Compound & Symmetry & Case & Method & Result & observed \\
\hline
LiZnI7 & P1 & - & r2SCAN & density 4.30 g/cm³; cohesive energy 1.83 eV/atom & - \\
Al$_{2}$NaKSi$_{2}$O$_{8}$ & P1, no. 1 & - & a learned potential, harmonic, on a structure that the potential relaxed and DFT didn't & lowest optical phonon at Γ (negative if imaginary) by a learned potential 55 cm⁻¹; highest phonon at Γ without the LO shift by a learned potential 1101 cm⁻¹; lowest phonon among the waves that double the cell (negative if imaginary) by a learned potential -8 cm⁻¹; top of the phonon spectrum by a learned potential 1129 cm⁻¹ & - \\
BePt & Pm$\bar{3}$m, no. 221 & - & r²SCAN+rVV10 & spin polarisation of the current, negative for the minority spin 0.0 %; root-mean-square Fermi velocity 6.90 10⁵ m/s; lowest plasma frequency of any direction 6.87 eV; resistivity times mean free path 10.4 10⁻¹⁶ Ω m²; resistivity times mean free path, along the best axis 10.4 10⁻¹⁶ Ω m²; resistivity times mean free path, along the worst axis 10.4 10⁻¹⁶ Ω m² & - \\
NbSeCl$_{3}$ & P2/c, no. 13 & - & r²SCAN+D4 & magnetic moment 0.00 μB/atom & - \\
IrThSb & Pnma, no. 62 & - & r2SCAN & density 13.21 g/cm³; energy above competing phases 69 meV/atom; cohesive energy 6.17 eV/atom; states at Fermi level 0.15 per eV per atom & - \\
LiGeClF2 & P21/m & - & r²SCAN+rVV10 & density 3.07 g/cm³; energy above competing phases 73 meV/atom; cohesive energy 3.96 eV/atom & - \\
RuP$_{8}$ & C2/m, no. 12 & - & r²SCANh & theoretical least direct gap 0.77 eV; density 3.65 g/cm³ & - \\
CrI3 & P63/mcm & - & r²SCAN+rVV10 & magnetic moment 0.00 μB/atom & CrI3 (BiI3 type, R-3): saturation moment per atom 0.775 μB \\
Sr2Ca2SbBr5 & Immm & - & r²SCAN+rVV10 & formation energy -2.10 eV/atom & - \\
delafossite InCuO$_{2}$ & R$\bar{3}$m, no. 166 & - & DD-r²SCANH with spin-orbit coupling & excess of the least direct gap over the band gap by DD-r2SCANH 0.93 eV & - \\
Mg$_{2}$NaKH$_{6}$ & Fm$\bar{3}$m, no. 225 & - & HSE06 & theoretical least direct gap 4.25 eV & - \\
LiPb2Br5 & C2/c & - & r²SCAN, of the electrons alone, at long wavelengths & birefringence 0.049; refractive index 2.282 & - \\
vacancy-ordered double perovskite Rb$_{2}$TeI$_{6}$ & P4/mnc, no. 128 & - & r²SCAN+rVV10 & volume 42.6 Å³/atom & - \\
InBiO$_{3}$ & Pnma, no. 62 & - & r2SCAN & theoretical band gap 3.00 eV & - \\
Na5Ir2(HF2)F10 & C2 & no spin & r2SCAN & formation energy -2.26 eV/atom & - \\
La$_{2}$Sr$_{2}$Sb$_{3}$ & I$\bar{4}$, no. 82 & - & r2SCAN & volume 34.3 Å³/atom & - \\